According to PBEsol, CoSiPt4 (space group Cmmm) has a ρ of 17.49 g/cc, an average nearest-neighbor distance of 2.554 Å, a lattice parameter a of 3.902 Å, a length of lattice vector b of 11.01 Å, a lattice parameter c of 3.833 Å and a mean distance d_avg of the 12 nearest atoms from the Si site of 2.623 Å.

At the r²SCAN level, K2IrBr5 (space group P4/mmm) shows a ρ of 4.168 g/cc, an average nearest-neighbor distance of 2.779 Å, a lattice parameter a of 7.263 Å, a lattice parameter c of 5.060 Å and a mean distance d_avg of the 10 nearest atoms from the K site of 3.611 Å.

According to r²SCAN, PbGe2H6 (space group No. 12) has a ρ of 5.125 g/cc, an average nearest-neighbor distance of 1.689 Å, a lattice parameter a of 6.712 Å, a length of lattice vector b of 6.593 Å, a lattice parameter c of 6.057 Å and a conventional unit-cell parameter β of 119.9 deg.

At the HSE06 level, Mg2Cd3S5 (space group No. 119) shows a ρ of 3.729 g/cc, an average nearest-neighbor distance of 2.492 Å, a lattice parameter a of 4.105 Å, a lattice parameter c of 28.87 Å and a mean distance d_avg of the 4 nearest atoms from the S site of 2.510 Å.

At the PBEsol level, NbMo (space group No. 221) (-2% uniaxial deformation along [110]) shows a ρ of 9.699 g/cc, an average nearest-neighbor distance of 2.731 Å, a minimum first-shell distance around Nb of 2.731 Å, a longest Nb–X distance (X = first-shell neighbor) of 2.788 Å and a mean transverse normal strain of 0.722 %.

According to PBEsol, Nb2Ir3Zn (space group No. 123) has a ρ of 15.36 g/cc, an average nearest-neighbor distance of 2.690 Å, a lattice parameter a of 2.887 Å, a lattice parameter c of 10.74 Å and a mean distance d_avg of the 12 nearest atoms from the Nb site of 2.801 Å.

At the r²SCAN level, Sn3ZnSe4 (space group R-3m) shows a ρ of 6.108 g/cc, an average nearest-neighbor distance of 2.898 Å, a lattice parameter a of 4.137 Å, a lattice parameter c of 40.58 Å and a mean distance d_avg of the 6 nearest atoms from the Se site of 2.930 Å.

According to PBEsol, CrFe5Si2 (space group No. 139) (remark: doubtful) has a ρ of 7.726 g/cc, an average nearest-neighbor distance of 2.356 Å, a lattice parameter a of 3.821 Å, a lattice parameter c of 11.40 Å and a mean distance d_avg of the 14 nearest atoms from the Si site of 2.516 Å.

At the r2SCAN+rVV10 level, lead(IV) sulfide (space group No. 186) shows a ρ of 6.193 g/cc, an average nearest-neighbor distance of 2.687 Å, a lattice parameter a of 3.824 Å, a lattice parameter c of 11.49 Å and a mean distance d_avg of the 6 nearest atoms from the Pb site of 2.688 Å.

At the r²SCAN level, Cs2SnF6 (space group Fm-3m) shows a ρ of 4.332 g/cc, an average nearest-neighbor distance of 2.263 Å, a lattice parameter a of 9.143 Å and a mean distance d_avg of the 12 nearest atoms from the Cs site of 3.247 Å.

According to r²SCAN, RaIrNiSe6 (space group P-6m2) (remark: doubtful: the cell's symmetry or starting geometry may have kept it from a lower structure) has a ρ of 6.552 g/cc, a lattice parameter a of 6.528 Å and a lattice parameter c of 6.528 Å.

At the PBEsol level, Ba2Cu4Sn2SeS5Te2 (space group No. 1) shows a ρ of 5.217 g/cc, an average nearest-neighbor distance of 2.452 Å, a lattice parameter a of 6.647 Å, a length of lattice vector b of 7.540 Å, a lattice parameter c of 8.022 Å and a d_avg (Cu site to first-shell neighbours) of 2.523 Å.